{"formula": "AsSeCl", "sg": "R3m", "xc": "PET-OMAD-S+D3(BJ) (machine-learned potential)", "lowest optical phonon at the zone centre (negative if imaginary) [cm⁻¹]": 119.5, "mean lattice thermal conductivity at 300 K [W/(m K)]": 4.100, "lattice thermal conductivity across the c axis at 300 K [W/(m K)]": 5.504, "lattice thermal conductivity along the c axis at 300 K [W/(m K)]": 1.292, "mean lattice thermal conductivity at 300 K with a single isotope of each element [W/(m K)]": 4.145}
{"formula": "MgHfN2", "sg": "R-3m", "case": "at 10 GPa", "xc": "SevenNet-l3i5 (machine-learned potential)", "lowest optical phonon at the zone centre (negative if imaginary) [cm⁻¹]": 180.1}
{"formula": "spinel MgIn2O4", "sg": "Fd-3m", "xc": "PBEsol", "lowest optical phonon at the zone centre (negative if imaginary) [cm⁻¹]": 82.52, "mean lattice thermal conductivity at 300 K [W/(m K)]": 22.48, "mean lattice thermal conductivity at 300 K with a single isotope of each element [W/(m K)]": 22.56}
{"formula": "open-framework Si (Si24)", "case": "applied [010]–[001] shear of +1.12%", "xc": "r2SCAN", "lowest optical phonon at the zone centre (negative if imaginary) [cm⁻¹]": 58.91}
{"formula": "full-Heusler MnRh2Sn", "xc": "PBEsol", "lowest optical phonon at the zone centre (negative if imaginary) [cm⁻¹]": 160.9}
{"formula": "Cs5K3S2Se2", "sg": "Cm", "case": "under uniaxial strain of -1.2% in the [100] direction", "xc": "r2SCAN", "lowest optical phonon at the zone centre (negative if imaginary) [cm⁻¹]": 32.42, "mean electronic relative permittivity": 3.215, "long-wavelength refractive index (mean over directions)": 1.793}
{"formula": "V2In", "sg": "I4/mmm", "case": "(001) biaxial strain, ε∥ = -3%, ε⊥ = 0", "xc": "r2SCAN", "lowest optical phonon at the zone centre (negative if imaginary) [cm⁻¹]": 179.8}
{"formula": "Y2RuNiZn", "sg": "Imm2", "case": "(001)-plane biaxial strain: +2%", "xc": "PBEsol", "lowest optical phonon at the zone centre (negative if imaginary) [cm⁻¹]": 90.71}
{"formula": "Mo2SiP", "sg": "P4mm", "xc": "HSE06", "lowest optical phonon at the zone centre (negative if imaginary) [cm⁻¹]": 213.2}
{"formula": "LaPdZn2Al", "sg": "Imm2", "xc": "HSE06", "lowest optical phonon at the zone centre (negative if imaginary) [cm⁻¹]": 74.23}
{"formula": "InGa2N2As", "sg": "Imm2", "case": "(001)-plane biaxial strain: +1.5%", "xc": "r2SCAN", "lowest optical phonon at the zone centre (negative if imaginary) [cm⁻¹]": 73.54}
{"formula": "NaMnSe2", "sg": "I-4m2", "xc": "MACE-MPA-0 (machine-learned potential)", "lowest optical phonon at the zone centre (negative if imaginary) [cm⁻¹]": 52.51}
{"formula": "KTaO3", "sg": "Pm-3m", "xc": "r2SCAN", "remark": "doubtful: two programs disagree under PBEsol", "lowest optical phonon at the zone centre (negative if imaginary) [cm⁻¹]": 18.10}
{"formula": "Cs2ZnTiTe4", "sg": "I-42m", "xc": "PBEsol", "lowest optical phonon at the zone centre (negative if imaginary) [cm⁻¹]": 36.66, "mean electronic relative permittivity": 7.159, "long-wavelength refractive index (mean over directions)": 2.676}
{"formula": "MgZr2Rh", "sg": "P4mm", "case": "+1.5% uniaxial strain along [110], other dimensions held", "xc": "PET-OMAD-S (machine-learned potential)", "lowest optical phonon at the zone centre (negative if imaginary) [cm⁻¹]": 118.3}
{"formula": "HfZrCuIn", "sg": "I4/mmm", "case": "at p = 15 GPa", "xc": "HSE06", "lowest optical phonon at the zone centre (negative if imaginary) [cm⁻¹]": 92.63}
{"formula": "LiHSe", "sg": "P-1", "case": "cell parameters taken from InHSe", "xc": "rVV10", "lowest optical phonon at the zone centre (negative if imaginary) [cm⁻¹]": -70.09}
{"formula": "CdHgZn2Se4", "sg": "Cm", "case": "under uniaxial strain of -2% in the [100] direction", "xc": "PBEsol", "lowest optical phonon at the zone centre (negative if imaginary) [cm⁻¹]": 23.52}
{"formula": "HfAuSn", "sg": "F-43m", "xc": "PBEsol", "lowest optical phonon at the zone centre (negative if imaginary) [cm⁻¹]": 124.7}
{"formula": "Sc2PN", "sg": "P4/mmm", "case": "at p = 3 GPa", "xc": "PBEsol", "lowest optical phonon at the zone centre (negative if imaginary) [cm⁻¹]": -148.2}
{"formula": "ScAgCd2", "sg": "Fm-3m", "case": "(111)-plane biaxial strain: +0.8%", "xc": "HSE06", "lowest optical phonon at the zone centre (negative if imaginary) [cm⁻¹]": 96.58}
{"formula": "Sn4Pb2SeTe5", "sg": "P3m1", "xc": "r2SCAN", "lowest optical phonon at the zone centre (negative if imaginary) [cm⁻¹]": -38.78}
{"formula": "Ba2MgCrO6", "sg": "I4/mmm", "case": "cell parameters taken from Sr2MgCrO6", "xc": "r2SCAN", "lowest optical phonon at the zone centre (negative if imaginary) [cm⁻¹]": 149.0}
{"formula": "Mg5CdO6", "sg": "Amm2", "xc": "r2SCAN", "lowest optical phonon at the zone centre (negative if imaginary) [cm⁻¹]": 50.62, "mean lattice thermal conductivity at 300 K [W/(m K)]": 12.65, "mean lattice thermal conductivity at 300 K with a single isotope of each element [W/(m K)]": 12.91}
{"formula": "CaF2-type PtAl2", "case": "under uniaxial strain of -1.2% in the [111] direction", "xc": "r2SCAN", "lowest optical phonon at the zone centre (negative if imaginary) [cm⁻¹]": 238.1}
{"formula": "SnGeN2", "sg": "I-42d", "xc": "PBEsol", "lowest optical phonon at the zone centre (negative if imaginary) [cm⁻¹]": -232.3}
{"formula": "SrHfP2O8", "sg": "P-3m1", "xc": "PET-OMat-S (machine-learned potential)", "lowest optical phonon at the zone centre (negative if imaginary) [cm⁻¹]": -42.54}
{"formula": "GaAl2N3", "sg": "I4/mmm", "case": "(001)-plane biaxial strain: -1.6%", "xc": "r2SCAN", "lowest optical phonon at the zone centre (negative if imaginary) [cm⁻¹]": 216.2, "mean lattice thermal conductivity at 300 K [W/(m K)]": 34.00, "lattice thermal conductivity across the c axis at 300 K [W/(m K)]": 39.33, "mean lattice thermal conductivity at 300 K with a single isotope of each element [W/(m K)]": 34.40}
{"formula": "Ga3BP3Sb", "sg": "P3m1", "xc": "PBEsol", "lowest optical phonon at the zone centre (negative if imaginary) [cm⁻¹]": 40.74}
{"formula": "Ga4AsBi3", "sg": "P-43m", "xc": "r2SCAN", "lowest optical phonon at the zone centre (negative if imaginary) [cm⁻¹]": 40.54}
{"formula": "ZnCdO2", "sg": "P4/mmm", "case": "+1.2% uniaxial strain along [001]", "xc": "PBEsol", "lowest optical phonon at the zone centre (negative if imaginary) [cm⁻¹]": -119.6}
{"formula": "Al3B2Sb5", "sg": "Imm2", "xc": "r2SCAN", "lowest optical phonon at the zone centre (negative if imaginary) [cm⁻¹]": 56.25, "mean lattice thermal conductivity at 300 K [W/(m K)]": 29.22, "mean lattice thermal conductivity at 300 K with a single isotope of each element [W/(m K)]": 30.69}